Computed values

We ran AM05 on an Ag_Co center in CaF2-type CoSi₂ (substituted fraction x = 1/8) and found that its density of states within about 0.4 eV of the Fermi level is 0.297 states/eV per atom.

When Pb3CdZnSe5 (space group Cm) is calculated with AM05 (remark: doubtful: it includes the strain energy of another functional's geometry), the formation energy is -0.49 eV/atom.

When the (10-10) facet of wurtzite MgTe (space group #186) (12.0 Å thick film) is calculated with PBE, the ionization potential is 5.81 eV.

When the (001) facet of In₂O₃ (space group #15) (10.6 Å thick film) is calculated with LDA (remark: doubtful: it includes the strain energy of another functional's geometry), the surface energy is 0.97 J/m2.

When InGa2Al2N5 (space group Cm) is calculated with HSE06@PBE, the calculated widest gap near the Fermi level is 2.157 eV and the calculated gap between filled and empty levels is 2.157 eV.

When the (001) facet of rock salt MgSe (16.3 Å thick film) is calculated with revPBE, the calculated smallest direct gap is 2.120 eV. Measurements on bulk MgSe (zincblende, F-43m) find a band gap of 4.0 eV.

We ran PBEsol on a N_O center in rutile-type RhO₂ (substituted fraction x = 1/16) and found that its density of states within about 0.4 eV of the Fermi level is 0.553 states/eV per atom.

When the (101) surface of CoNiSi4 (space group P4/mmm) (9.2 Å film) is calculated with PBEsol, the surface energy is 1.53 J/m2.

We ran PBE+D3(BJ) on AsI3 (space group R-3) and found that its density is 5.231 g/cm³, its mean distance to the nearest neighbour is 2.828 Å, its lattice constant a is 7.079 Å, its lattice constant c is 20.00 Å and its mean distance from As to its 6 nearest neighbours is 2.869 Å. In the lab, AsI3 (R-3) shows a density of 4.73 g/cm³ (hexagonal, 298 K) and a = 7.187 Å (BiI3 type).

We ran PBEsol on the (10-10) facet of HfCr₂ (space group #194) (4.3 Å thick film) and found that its surface energy is 2.89 J/m2.

We ran PBE+D3 on a neutral Liᵢ center in InAl₅As₆ (space group #1) (24-atom simulation cell, with respect to the elemental phases) (remark: doubtful: it includes the strain energy of another functional's geometry) and found that its formation energy is 0.39 eV.

When LaB₆ (space group #221) is calculated with RPBE (remark: doubtful), the density of states within about 0.4 eV of the Fermi level is 0.132 states/eV per atom.

We ran PBE on LaTaO₄ (space group #13) and found that its mean distance from La to its 8 nearest neighbours is 2.528 Å.

When an In_Si center in ordered Ge₀.₇₅Si₀.₂₅ (space group #187) (substituted fraction x = 1/8) is calculated with LDA, the substitution energy is 0.67 eV.

When the (010) facet of ordered Hf₀.₅Zr₀.₅O₂ (space group #65) (3.5 Å thick film) is calculated with PBE, the surface energy is 1.84 J/m2.

When the (11-20) facet of GaAlO₃ (space group #160) (10.8 Å thick film) is calculated with MACE-MPA-0 (machine-learned potential), the surface energy is 1.24 J/m2.

When the (11-20) facet of ordered Al₀.₅Ga₀.₅N (space group #156) (4.7 Å thick film) is calculated with PBE0@PBE, the electron affinity is 3.17 eV.

We ran PBE+D3(BJ) on Sb substituting for Se (site 4 of 4) in In3GaSe4 (space group P3m1) (under -2% of biaxial strain in the (0001) plane, 25% Sb) and found that its lattice constant a is 3.883 Å, its lattice constant c is 17.25 Å, its mean distance from the doped site to its 3 nearest neighbours is 2.908 Å and its change in volume per atom is 3.106 %.

When the (100) facet of CoF₂ (space group #136) (9.2 Å thick film) is calculated with PBE+U, the largest spin moment on one atom is 2.785 μB.

When the (001) facet of Ru₃Ga₄ (space group #12) (9.6 Å thick film) is calculated with r2SCAN, the density of states within about 0.2 eV of the Fermi level is 0.796 states/eV per atom.

When hexagonal GeSb₂Te₄ is calculated with LDA (VWN), the calculated smallest direct gap is 0.226 eV.

We ran PBE on In₄Sb₂AsP (space group #111) (remark: doubtful) and found that its elastic Debye temperature is 202.1 K.

When the (110) facet of bcc K (11.2 Å thick film) is calculated with WC, the work function is 2.41 eV. In the lab, it shows a work function of 2.39 eV (single crystal, (110) face).

When CaCdZn2O4 (space group Amm2) is calculated with BLYP+D3, the volume is 15.4 Å³/atom.

When ordered Si₀.₇₅Ge₀.₂₅O₂ (space group #5) is calculated with rigid-ion Morse (force field), the volume is 14.5 Å³/atom.

When Ni₂AlO₄ (space group #141) is calculated with LDA (remark: not the ground state; doubtful), the density of states within about 0.4 eV of the Fermi level is 0.528 states/eV per atom.

When Sn substituting for Ga (site 2 of 2) in InGa2Al3N6 (space group P3m1) (1 in 6) is calculated with PBE (remark: doubtful), the substitution energy is 2.78 eV.

We ran PBEsol on YAl3O6 (space group R3) and found that its lattice constant a is 5.035 Å and its lattice constant c is 13.21 Å.

When Au₃PS₃ (space group #161) is calculated with PBEsol, the lattice constant a is 10.49 Å and the lattice constant c is 8.974 Å.

We ran LAK on Ga substituting for Al in ScAlO3 (space group R32) (1 in 8) (remark: doubtful: it includes the strain energy of another functional's geometry) and found that its substitution energy is 2.71 eV.

We ran PBE on Mn substituting for Ni (site 1 of 2) in Pt2Ni3 (space group C2/m) (1 in 18) and found that its density of states within about 0.4 eV of the Fermi level is 1.401 states/eV per atom, its spin polarisation near the Fermi level is -44.51 %, its net spin moment of the cell is 19.47 μB and its largest spin moment on one atom is 3.425 μB.

When MgZn₄S₄Se (space group #160) is calculated with PBE, the hole mass (harmonic mean over directions) is 0.595 m_e.